Relaxed structures from a DFT study of these cases:
- an O vacancy with added F near the interface of SiO2 on the polar faces of 4H-SiC
- an O vacancy near the interface of SiO2 on the polar faces of 4H-SiC

They can include metastable forms and reference structures, such as a clean host or a free molecule. Learned potentials proposed many of the starting structures, and made any amorphous part.

A periodic cell (C91FH8O62Si120, charge -1), relaxed in r2SCAN:
282
Lattice="11.0972 0 0 -0.4268 11.089 0 -0.8096 0.6209 25.9901" pbc="T T T"
C 4.046 4.633 0.499
C 3.159 7.627 0.622
C 7.951 1.042 0.741
C 4.923 1.633 0.654
C 0.961 5.301 0.727
C 6.146 6.862 0.695
C 8.267 9.027 0.703
C 10.84 0.115 0.762
C 1.876 2.384 0.762
C 10.004 3.053 0.786
C 7.024 3.892 0.774
C 9.176 6.07 0.814
C 0.176 8.292 0.802
C 5.293 9.818 0.787
C 2.308 10.564 0.759
Si 3.617 2.899 1.239
Si 2.744 5.854 1.17
Si 5.726 5.13 1.29
Si 4.868 8.086 1.332
Si 1.888 8.822 1.344
Si 7.024 10.322 1.274
Si 1.45 0.664 1.383
Si 6.588 2.178 1.353
Si 0.597 3.581 1.387
Si 8.73 4.321 1.391
Si -0.233 6.588 1.436
Si 7.844 7.322 1.352
Si 9.975 9.502 1.378
Si 4.025 11.045 1.369
Si 9.624 1.368 1.499
C 2.748 5.849 3.126
C 6.592 2.158 3.238
C 3.618 2.904 3.165
C 5.725 5.117 3.193
C 7.872 7.324 3.233
C 4.875 8.077 3.216
C 1.904 8.811 3.232
C 7.032 10.318 3.194
C 4.032 11.042 3.245
C 1.466 0.675 3.262
C 9.6 1.394 3.332
C 0.616 3.615 3.264
C 8.733 4.363 3.263
C -0.223 6.578 3.288
C 9.998 9.527 3.259
Si 5.308 3.394 3.849
Si 2.34 4.132 3.828
Si 4.448 6.347 3.829
Si 6.59 8.577 3.842
Si 6.17 0.436 3.868
Si 3.183 1.185 3.864
Si 0.209 1.902 3.928
Si 8.297 2.64 3.897
Si 10.444 4.851 3.897
Si 7.436 5.601 3.859
Si 1.496 7.079 3.857
Si 9.58 7.811 3.893
Si 3.606 9.313 3.872
Si 0.618 10.033 3.885
Si 8.725 10.758 3.905
C 5.318 3.392 5.749
C 2.348 4.136 5.738
C 7.446 5.607 5.748
C 4.459 6.354 5.732
C 6.595 8.577 5.74
C 6.175 0.429 5.759
C 3.19 1.184 5.765
C 0.206 1.907 5.799
C 8.301 2.643 5.775
C 10.447 4.86 5.773
C 1.499 7.084 5.751
C 9.589 7.818 5.772
C 3.613 9.315 5.764
C 0.627 10.041 5.777
C 8.729 10.766 5.783
Si 1.488 0.68 6.416
Si 9.584 1.407 6.401
Si 6.592 2.151 6.394
Si 3.619 2.905 6.4
Si 0.645 3.64 6.393
Si 8.732 4.373 6.385
Si 5.736 5.122 6.374
Si 2.769 5.855 6.393
Si -0.211 6.589 6.383
Si 7.871 7.338 6.376
Si 4.891 8.079 6.383
Si 1.914 8.811 6.4
Si 10.016 9.544 6.408
Si 7.021 10.291 6.408
Si 4.044 11.039 6.404
C 7.875 7.349 8.248
C 1.494 0.687 8.301
C 9.588 1.409 8.268
C 6.593 2.146 8.273
C 3.626 2.902 8.297
C 0.656 3.644 8.265
C 8.741 4.374 8.254
C 5.739 5.128 8.253
C 2.772 5.858 8.287
C -0.202 6.598 8.255
C 4.899 8.083 8.275
C 1.921 8.816 8.286
C 10.023 9.553 8.285
C 7.025 10.299 8.296
C 4.048 11.039 8.298
Si 9.173 6.125 8.849
Si 7.886 0.938 8.941
Si 1.922 2.42 8.944
Si 10.049 3.127 8.871
Si 7.007 3.877 8.863
Si 4.049 4.626 8.937
Si 1.066 5.363 8.924
Si 6.176 6.849 8.906
Si 3.201 7.584 8.931
Si 0.211 8.321 8.912
Si 8.309 9.067 8.918
Si 5.322 9.804 8.944
Si 2.348 10.543 8.937
Si -0.65 11.285 8.924
Si 4.897 1.67 8.966
C 10.068 3.118 10.723
C 7.001 3.872 10.709
C 9.176 6.13 10.695
C 7.896 0.949 10.843
C 1.925 2.433 10.846
C 4.058 4.631 10.842
C 1.07 5.363 10.825
C 6.182 6.853 10.797
C 3.211 7.589 10.833
C 0.213 8.32 10.793
C 8.314 9.074 10.805
C 5.329 9.808 10.849
C 2.353 10.548 10.825
C -0.645 11.297 10.805
C 4.902 1.673 10.891
Si 8.746 4.361 11.168
Si 1.492 0.699 11.432
Si 5.794 5.117 11.423
Si -0.238 6.585 11.405
Si 7.902 7.326 11.401
Si 1.916 8.822 11.437
Si 10.034 9.569 11.411
Si 9.609 1.451 11.486
Si 6.631 2.193 11.503
Si 3.621 2.922 11.528
Si 0.614 3.645 11.481
Si 2.781 5.864 11.471
Si 4.92 8.082 11.485
Si 7.042 10.311 11.473
Si 4.049 11.026 11.524
C 8.745 4.307 12.889
C 1.508 0.702 13.286
C 5.84 5.115 13.303
C -0.256 6.565 13.284
C 7.923 7.309 13.275
C 1.905 8.822 13.309
C 10.044 9.579 13.275
C 9.622 1.469 13.409
C 6.643 2.212 13.41
C 0.578 3.655 13.426
C 2.8 5.882 13.373
C 4.94 8.077 13.424
C 7.045 10.313 13.363
C 3.604 2.949 13.491
C 4.056 11.01 13.465
Si 7.687 5.479 13.832
Si 9.622 7.833 13.845
Si 10.198 4.843 13.878
Si 4.57 6.32 13.944
Si 1.436 7.097 13.902
Si 0.641 10.069 13.899
Si 6.217 0.483 14.042
Si 3.184 1.176 14.004
Si 0.231 1.894 13.999
Si 5.384 3.439 13.988
Si 6.69 8.552 13.972
Si 8.765 10.809 13.952
Si 8.389 2.871 14.11
Si 2.256 4.216 14.052
Si 3.581 9.239 14.058
C 8.793 4.667 15.192
H 1.271 7.164 15.35
O 9.576 7.946 15.477
O 0.695 10.229 15.548
O 2.951 1.071 15.637
F 8.317 2.091 15.589
O 5.535 3.656 15.63
O 4.764 6.181 15.583
O 7.012 8.556 15.607
O 8.779 10.499 15.583
O 6.172 0.519 15.671
O 0.408 1.666 15.665
O 1.983 4.5 15.667
O 3.346 8.935 15.672
Si 8.516 8.989 16.135
Si 1.514 0.575 16.239
H 8.815 4.822 16.267
Si 5.161 4.932 16.55
H 10.026 1.501 16.983
Si 2.375 5.131 17.11
O 2.425 6.748 17.131
Si 3.084 8.238 17.126
Si 6.391 0.807 17.254
O 3.851 4.559 17.425
O 6.203 5.316 17.718
O 8.76 8.875 17.707
O 4.996 1.511 17.781
O 4.537 8.161 17.82
O 1.184 11.508 17.845
O 9.689 1.333 17.873
O 6.103 10.374 17.881
O 2.087 9.109 18.061
Si 8.246 1.946 18.269
O 1.469 4.557 18.327
O 8.4 3.597 18.412
O 8.861 6.331 18.59
Si 5.593 9.049 18.651
Si 8.383 7.857 18.9
Si 1.456 10.315 18.934
O 6.78 8.03 19.075
Si 4.551 2.214 19.167
O 2.972 2.548 19.224
Si 5.809 5.069 19.31
Si 8.576 4.912 19.359
O 5.39 3.526 19.514
Si 1.86 3.637 19.617
O 0.042 9.98 19.633
O 7.98 1.365 19.783
H 4.787 5.987 19.801
O 4.859 9.55 19.994
O 0.533 2.872 20.147
O 7.188 5.207 20.152
O 9.128 8.383 20.23
O 2.481 10.64 20.173
O 4.922 1.157 20.328
O 9.738 4.666 20.453
Si 4.033 10.745 20.675
Si 10.059 9.588 20.765
O 2.393 4.574 20.864
Si 8.593 1.056 21.228
Si -0.56 3.471 21.194
O 9.124 10.829 21.221
O 9.523 2.319 21.671
O 1.032 6.646 21.742
Si 1.59 5.171 22.145
O -0.241 8.993 22.055
O 7.322 0.866 22.238
O 4.474 10.634 22.237
O 0.317 4.163 22.405
Si 0.194 7.609 22.738
Si 5.584 11.481 23.077
O 9.962 6.777 23.198
O 2.463 5.404 23.5
O 5.194 1.536 23.845
O 1.155 7.895 24.021
O 8.806 4.465 24.108
O 4.146 3.695 24.242
O 9.753 2.043 24.317
O 5.024 6.004 24.288
O 3.93 8.213 24.268
O 6.673 8.231 24.282
O 2.356 10.122 24.332
O 8.684 10.388 24.334
O 6.121 10.622 24.327
O -0.019 11.246 24.335
O 2.603 1.598 24.378
Si 9.58 5.874 24.474
Si 3.643 5.158 24.593
Si 4.068 2.199 24.761
Si 5.301 7.516 24.816
Si 2.428 8.567 24.76
Si 7.301 9.663 24.84
Si 1.48 11.33 24.908
Si 9.613 11.636 24.887
Si 8.783 3.125 25.05
O 7.433 2.14 25.33
O -0.103 5.659 25.287
O 8.552 6.775 25.356
H 0.986 3.018 25.657
H 6.244 4.497 25.67
H -0.653 8.867 25.696
H 4.451 10.452 25.686

A periodic cell (C91FH8O62Si120, net moment 1 μB), relaxed in r2SCAN:
282
Lattice="11.0972 0 0 -0.4268 11.089 0 -0.8096 0.6209 25.9901" pbc="T T T"
C 4.062 4.641 0.501
C 4.933 1.64 0.636
C 3.17 7.629 0.618
C 7.962 1.046 0.726
C 1.887 2.386 0.749
C 0.972 5.307 0.719
C 6.158 6.868 0.692
C 8.275 9.034 0.687
C 2.318 10.564 0.748
C 10.852 0.116 0.75
C 10.015 3.056 0.775
C 7.033 3.894 0.769
C 9.182 6.071 0.807
C 0.182 8.293 0.793
C 5.305 9.82 0.77
Si 3.627 2.903 1.225
Si 2.754 5.857 1.163
Si 6.597 2.179 1.338
Si 5.739 5.134 1.287
Si 7.853 7.327 1.342
Si 4.877 8.089 1.323
Si 1.895 8.822 1.333
Si 7.034 10.326 1.26
Si 1.46 0.665 1.369
Si 0.606 3.583 1.373
Si 8.738 4.321 1.381
Si -0.226 6.589 1.427
Si 9.982 9.504 1.364
Si 4.034 11.047 1.35
Si 9.634 1.369 1.484
C 2.75 5.845 3.119
C 6.594 2.152 3.226
C 3.62 2.9 3.154
C 5.729 5.113 3.188
C 7.875 7.322 3.225
C 4.878 8.074 3.208
C 1.905 8.807 3.223
C 9.999 9.523 3.248
C 7.034 10.313 3.182
C 4.035 11.037 3.231
C 1.468 0.67 3.25
C 9.602 1.389 3.32
C 0.619 3.611 3.253
C 8.736 4.357 3.255
C -0.222 6.573 3.281
Si 3.185 1.179 3.848
Si 5.31 3.388 3.835
Si 2.341 4.127 3.814
Si 7.438 5.596 3.847
Si 4.448 6.342 3.816
Si 1.496 7.073 3.844
Si 6.591 8.572 3.829
Si 6.171 0.43 3.852
Si 0.21 1.896 3.912
Si 8.298 2.633 3.882
Si 10.445 4.845 3.884
Si 9.581 7.806 3.88
Si 3.606 9.308 3.856
Si 0.618 10.027 3.871
Si 8.726 10.752 3.889
C 6.169 0.416 5.747
C 5.312 3.38 5.737
C 2.343 4.124 5.728
C 7.442 5.595 5.74
C 4.453 6.342 5.722
C 1.492 7.072 5.742
C 6.589 8.565 5.73
C 3.184 1.172 5.753
C 0.2 1.896 5.788
C 8.296 2.631 5.763
C 10.442 4.849 5.764
C 9.584 7.807 5.764
C 3.607 9.303 5.753
C 0.621 10.029 5.767
C 8.723 10.754 5.772
Si 1.481 0.667 6.398
Si 9.578 1.394 6.382
Si 6.585 2.137 6.373
Si 3.612 2.891 6.382
Si 0.639 3.628 6.377
Si 8.727 4.36 6.369
Si 5.729 5.11 6.356
Si 2.762 5.843 6.378
Si -0.217 6.577 6.368
Si 7.864 7.327 6.359
Si 4.884 8.066 6.367
Si 1.907 8.797 6.385
Si 10.01 9.531 6.394
Si 7.014 10.277 6.391
Si 4.036 11.025 6.385
C 8.729 4.356 8.247
C 5.726 5.11 8.241
C -0.214 6.58 8.246
C 7.861 7.331 8.236
C 1.478 0.668 8.289
C 9.576 1.39 8.255
C 6.58 2.125 8.257
C 3.613 2.884 8.283
C 0.643 3.627 8.257
C 2.758 5.84 8.277
C 4.885 8.062 8.264
C 1.906 8.795 8.277
C 10.01 9.534 8.28
C 7.013 10.278 8.284
C 4.034 11.018 8.284
Si 6.991 3.856 8.839
Si 9.161 6.112 8.829
Si 7.873 0.916 8.915
Si 4.882 1.649 8.939
Si 1.908 2.4 8.923
Si 10.038 3.105 8.851
Si 4.032 4.607 8.917
Si 1.051 5.345 8.912
Si 6.163 6.829 8.889
Si 3.187 7.563 8.917
Si 0.196 8.299 8.902
Si 8.295 9.044 8.904
Si 5.307 9.782 8.922
Si 2.331 10.521 8.916
Si -0.665 11.264 8.908
C 10.049 3.093 10.713
C 6.982 3.845 10.691
C 9.159 6.116 10.679
C 7.876 0.919 10.826
C 1.905 2.406 10.83
C 4.036 4.606 10.826
C 1.049 5.341 10.825
C 6.164 6.826 10.788
C 3.19 7.562 10.825
C 0.191 8.292 10.794
C 8.294 9.042 10.8
C 5.308 9.778 10.829
C 2.326 10.519 10.807
C -0.67 11.271 10.801
C 4.878 1.644 10.87
Si 8.729 4.351 11.11
Si 1.47 0.671 11.411
Si 5.769 5.089 11.397
Si -0.263 6.559 11.406
Si 7.879 7.296 11.397
Si 1.893 8.793 11.424
Si 10.011 9.539 11.404
Si 7.018 10.277 11.445
Si 9.585 1.423 11.456
Si 6.604 2.159 11.456
Si 3.6 2.897 11.5
Si 0.601 3.619 11.461
Si 2.762 5.839 11.465
Si 4.899 8.053 11.469
Si 4.021 10.99 11.488
C 8.734 4.333 12.835
C 1.473 0.67 13.27
C 5.812 5.074 13.278
C -0.294 6.53 13.311
C 7.896 7.267 13.296
C 1.871 8.786 13.299
C 10.013 9.554 13.275
C 7.018 10.276 13.333
C 9.582 1.45 13.435
C 6.616 2.169 13.389
C 0.562 3.621 13.417
C 2.78 5.85 13.376
C 4.916 8.043 13.412
C 4.017 10.966 13.42
C 3.581 2.912 13.458
Si 7.631 5.433 13.81
Si 8.35 2.874 13.894
Si 10.19 4.788 13.863
Si 4.554 6.288 13.946
Si 1.412 7.063 13.909
Si 9.588 7.814 13.87
Si 0.616 10.038 13.892
Si 8.726 10.776 13.937
Si 6.171 0.422 13.982
Si 3.16 1.143 13.955
Si 0.222 1.869 13.996
Si 5.345 3.405 13.969
Si 6.656 8.524 13.97
Si 3.547 9.188 14.043
Si 2.248 4.181 14.051
C 8.715 4.404 15.16
H 1.242 7.136 15.353
O 9.514 7.957 15.503
O 0.685 10.205 15.54
O 6.124 0.463 15.609
O 2.962 1.034 15.596
O 5.495 3.616 15.596
O 4.796 6.149 15.578
O 6.966 8.579 15.606
O 8.737 10.529 15.568
O 0.434 1.65 15.66
O 2.009 4.43 15.676
O 3.318 8.851 15.656
Si 8.462 9.028 16.145
Si 1.536 0.538 16.228
H 8.695 4.449 16.245
Si 5.189 4.891 16.543
H 10.404 1.719 17.049
Si 4.91 11.278 17.003
Si 2.393 5.083 17.118
O 2.377 6.698 17.104
Si 3.035 8.184 17.131
F 7.548 2.13 17.296
O 3.887 4.562 17.446
O 4.895 1.598 17.694
O 6.299 5.224 17.669
O 8.704 8.997 17.718
O 1.242 11.496 17.828
O 10.003 1.495 17.903
O 4.472 8.051 17.854
O 5.915 10.327 17.91
O 2.037 9.061 18.064
O 1.503 4.512 18.343
Si 8.687 2.256 18.384
O 8.924 3.852 18.55
O 9.001 6.548 18.741
Si 5.502 8.956 18.698
Si 1.466 10.303 18.937
Si 8.37 8.027 18.959
O 6.757 8.008 19.058
Si 4.587 2.21 19.158
Si 5.929 5.011 19.275
O 3.024 2.587 19.375
O 5.515 3.467 19.494
Si 8.785 5.14 19.521
O 0.042 10.029 19.641
O 8.163 1.534 19.732
Si 1.894 3.686 19.697
H 4.893 5.922 19.75
O 7.29 5.21 20.133
O 4.802 9.414 20.072
O 5.02 1.056 20.194
O 0.529 2.998 20.247
O 2.499 10.635 20.162
O 8.982 8.669 20.295
O 9.861 4.95 20.704
Si 4.053 10.708 20.669
Si 10.067 9.743 20.817
O 2.427 4.68 20.894
Si 8.65 1.229 21.245
Si -0.507 3.641 21.333
O 9.257 11.065 21.289
O 9.482 2.544 21.724
O 1.043 6.729 21.759
O -0.259 9.058 22.069
O 7.328 0.965 22.166
Si 1.651 5.284 22.191
O 4.499 10.698 22.227
O 0.427 4.239 22.539
Si 0.178 7.671 22.753
Si 5.619 11.55 23.05
O 9.954 6.823 23.202
O 2.538 5.564 23.516
O 5.228 1.599 23.825
O 1.125 7.951 24.044
O 8.838 4.471 24.092
O 4.081 3.713 24.209
O 9.771 2.041 24.306
O 5.091 5.993 24.311
O 3.932 8.179 24.261
O 6.672 8.261 24.269
O 2.399 10.125 24.331
O 8.713 10.382 24.321
O 6.173 10.675 24.278
O 0.004 11.242 24.323
O 2.623 1.587 24.356
Si 9.589 5.892 24.465
Si 3.68 5.193 24.607
Si 4.072 2.218 24.741
Si 5.322 7.52 24.814
Si 2.439 8.568 24.759
Si 7.315 9.684 24.822
Si 1.503 11.324 24.895
Si 9.636 11.633 24.875
Si 8.803 3.131 25.036
O 7.452 2.147 25.317
O -0.093 5.68 25.278
O 8.541 6.77 25.348
H 0.996 3.019 25.644
H 6.256 4.503 25.664
H -0.646 8.865 25.688
H 4.464 10.452 25.668

A periodic cell (C91FH8O62Si120, charge -1), relaxed in r2SCAN:
282
Lattice="11.0972 0 0 -0.4268 11.089 0 -0.8096 0.6209 25.9901" pbc="T T T"
C 4.059 4.641 0.499
C 4.93 1.639 0.634
C 3.165 7.629 0.616
C 10.848 0.117 0.749
C 7.958 1.048 0.725
C 1.883 2.387 0.748
C 0.968 5.307 0.718
C 6.154 6.869 0.691
C 8.271 9.035 0.685
C 2.314 10.565 0.747
C 10.011 3.056 0.774
C 7.03 3.894 0.768
C 9.179 6.072 0.804
C 0.178 8.293 0.792
C 5.301 9.82 0.768
Si 3.624 2.903 1.222
Si 2.751 5.858 1.162
Si 6.592 2.179 1.337
Si 5.735 5.135 1.285
Si 7.85 7.329 1.339
Si 4.873 8.09 1.321
Si 1.891 8.822 1.331
Si 7.03 10.326 1.258
Si 4.031 11.048 1.349
Si 1.456 0.665 1.367
Si 0.603 3.584 1.373
Si 8.735 4.322 1.38
Si -0.229 6.59 1.425
Si 9.978 9.505 1.363
Si 9.631 1.369 1.483
C 2.746 5.845 3.117
C 1.464 0.671 3.249
C 6.59 2.153 3.225
C 3.616 2.9 3.152
C 5.725 5.114 3.186
C 7.871 7.322 3.223
C 4.873 8.075 3.206
C 1.9 8.807 3.221
C 9.995 9.524 3.246
C 7.029 10.314 3.18
C 4.031 11.038 3.229
C 9.598 1.39 3.319
C 0.615 3.611 3.252
C 8.732 4.358 3.253
C -0.226 6.574 3.279
Si 3.181 1.18 3.848
Si 5.305 3.389 3.835
Si 2.337 4.127 3.814
Si 7.434 5.597 3.847
Si 4.444 6.343 3.817
Si 1.492 7.074 3.844
Si 6.587 8.573 3.828
Si 6.166 0.431 3.853
Si 0.206 1.897 3.912
Si 8.294 2.634 3.882
Si 10.441 4.846 3.884
Si 9.577 7.807 3.88
Si 3.602 9.309 3.857
Si 0.614 10.028 3.871
Si 8.721 10.753 3.889
C 6.165 0.417 5.745
C 5.308 3.38 5.736
C 2.338 4.125 5.726
C 7.437 5.596 5.737
C 4.449 6.343 5.721
C 1.488 7.073 5.739
C 6.585 8.566 5.728
C 3.179 1.172 5.751
C 0.195 1.897 5.786
C 8.291 2.631 5.762
C 10.438 4.849 5.762
C 9.58 7.808 5.762
C 3.602 9.304 5.751
C 0.616 10.03 5.765
C 8.719 10.755 5.77
Si 1.476 0.668 6.4
Si 9.573 1.396 6.384
Si 6.58 2.137 6.376
Si 3.608 2.892 6.384
Si 0.634 3.629 6.379
Si 8.722 4.361 6.37
Si 5.725 5.111 6.358
Si 2.757 5.844 6.379
Si -0.222 6.578 6.369
Si 7.86 7.328 6.361
Si 4.879 8.067 6.369
Si 1.902 8.798 6.387
Si 10.005 9.532 6.396
Si 7.01 10.278 6.394
Si 4.032 11.026 6.388
C 8.724 4.356 8.245
C 5.721 5.11 8.239
C -0.219 6.58 8.243
C 7.857 7.332 8.234
C 1.473 0.67 8.287
C 9.57 1.391 8.254
C 6.575 2.125 8.256
C 3.608 2.885 8.282
C 0.638 3.628 8.255
C 2.753 5.841 8.275
C 4.881 8.063 8.262
C 1.901 8.796 8.275
C 10.004 9.535 8.277
C 7.008 10.279 8.283
C 4.029 11.02 8.281
Si 6.986 3.856 8.843
Si 9.156 6.113 8.831
Si 7.867 0.917 8.922
Si 4.877 1.649 8.945
Si 1.904 2.401 8.927
Si 10.033 3.106 8.855
Si 4.028 4.609 8.92
Si 1.047 5.346 8.917
Si 6.159 6.83 8.891
Si 3.183 7.564 8.92
Si 0.19 8.3 8.903
Si 8.29 9.046 8.909
Si 5.302 9.784 8.928
Si 2.326 10.522 8.919
Si -0.671 11.266 8.911
C 10.044 3.093 10.713
C 6.976 3.842 10.691
C 9.154 6.115 10.677
C 7.87 0.92 10.828
C 1.901 2.409 10.828
C 4.031 4.609 10.822
C 1.045 5.342 10.825
C 6.161 6.826 10.783
C 3.186 7.564 10.822
C 0.183 8.292 10.788
C 8.287 9.044 10.8
C 5.301 9.781 10.829
C 2.32 10.521 10.803
C -0.677 11.272 10.798
C 4.872 1.644 10.87
Si 8.723 4.35 11.114
Si 1.464 0.673 11.413
Si 5.765 5.09 11.4
Si -0.267 6.56 11.41
Si 7.875 7.297 11.399
Si 1.886 8.794 11.423
Si 10.005 9.541 11.408
Si 9.577 1.424 11.463
Si 6.596 2.155 11.472
Si 3.597 2.9 11.504
Si 0.597 3.619 11.469
Si 2.759 5.842 11.472
Si 4.897 8.055 11.473
Si 7.01 10.279 11.459
Si 4.013 10.991 11.502
C 8.729 4.33 12.836
C 1.465 0.676 13.262
C 5.809 5.075 13.273
C -0.298 6.531 13.307
C 7.893 7.267 13.291
C 1.862 8.785 13.286
C 10.01 9.558 13.274
C 7.009 10.277 13.34
C 9.573 1.45 13.433
C 6.608 2.163 13.399
C 3.579 2.921 13.447
C 0.559 3.621 13.423
C 2.778 5.854 13.378
C 4.918 8.044 13.402
C 4.001 10.966 13.422
Si 7.626 5.434 13.809
Si 8.338 2.872 13.901
Si 10.184 4.789 13.865
Si 1.409 7.068 13.917
Si 9.584 7.816 13.869
Si 0.618 10.042 13.887
Si 8.715 10.776 13.943
Si 6.152 0.415 14.048
Si 3.152 1.155 13.955
Si 0.213 1.864 14.004
Si 5.343 3.404 13.972
Si 4.555 6.293 13.954
Si 6.654 8.527 13.972
Si 3.54 9.18 14.044
Si 2.247 4.185 14.061
C 8.71 4.409 15.159
H 1.224 7.127 15.36
O 9.512 7.959 15.497
O 0.717 10.211 15.528
O 6.071 0.422 15.644
O 2.921 1.126 15.582
O 5.498 3.622 15.589
O 4.825 6.147 15.576
O 6.973 8.562 15.601
O 3.285 8.733 15.604
O 8.742 10.526 15.569
O 0.397 1.628 15.661
O 2.016 4.443 15.68
Si 1.542 0.547 16.233
H 8.689 4.453 16.244
Si 8.457 9.029 16.153
Si 5.202 4.887 16.549
H 10.402 1.651 17.073
Si 2.41 5.11 17.123
O 2.408 6.714 17.105
Si 3.067 8.225 17.15
Si 4.746 11.134 17.06
F 7.616 2.155 17.227
O 3.898 4.568 17.445
O 5.005 1.613 17.707
O 6.317 5.206 17.673
O 8.738 8.981 17.716
O 1.222 11.492 17.828
O 10.021 1.473 17.947
O 4.497 8.033 17.874
O 6.04 10.323 17.901
O 1.978 9.008 18.075
O 1.518 4.526 18.345
Si 8.693 2.25 18.369
O 8.951 3.845 18.549
O 9.026 6.538 18.737
Si 5.547 8.989 18.665
Si 1.492 10.295 18.924
Si 8.38 8.015 18.955
Si 4.625 2.205 19.135
O 6.775 7.986 19.055
Si 5.941 5.017 19.284
O 3.047 2.587 19.353
O 5.504 3.492 19.54
Si 8.802 5.133 19.513
O 8.145 1.557 19.726
Si 1.923 3.679 19.682
H 4.925 5.954 19.748
O 0.064 10.049 19.654
O 7.313 5.207 20.134
O 4.855 9.425 20.065
O 5.014 1.085 20.237
O 0.555 2.993 20.241
O 2.518 10.614 20.16
O 9.008 8.652 20.291
Si 4.079 10.706 20.64
O 9.877 4.943 20.703
Si 10.076 9.745 20.801
O 2.439 4.676 20.894
Si 8.647 1.229 21.226
Si -0.491 3.629 21.316
O 9.242 11.056 21.275
O 9.501 2.53 21.717
O 1.046 6.727 21.76
O -0.261 9.065 22.074
O 7.337 0.972 22.172
Si 1.655 5.277 22.179
O 4.507 10.68 22.219
O 0.433 4.232 22.535
Si 0.177 7.674 22.742
Si 5.616 11.543 23.028
O 9.955 6.824 23.2
O 2.536 5.559 23.515
O 5.225 1.588 23.822
O 1.12 7.95 24.043
O 8.831 4.474 24.095
O 4.091 3.713 24.215
O 9.768 2.043 24.309
O 5.089 5.994 24.313
O 3.927 8.179 24.263
O 6.669 8.261 24.272
O 2.397 10.127 24.334
O 8.714 10.381 24.324
O 6.172 10.68 24.274
O 0.001 11.245 24.324
O 2.619 1.592 24.36
Si 9.589 5.893 24.459
Si 3.678 5.192 24.601
Si 4.075 2.214 24.734
Si 5.318 7.521 24.811
Si 2.433 8.568 24.754
Si 7.31 9.689 24.816
Si 1.501 11.326 24.893
Si 9.633 11.634 24.872
Si 8.799 3.132 25.034
O 7.446 2.151 25.317
O -0.096 5.676 25.278
O 8.544 6.773 25.346
H 0.992 3.019 25.643
H 6.251 4.503 25.664
H -0.649 8.865 25.687
H 4.462 10.453 25.665
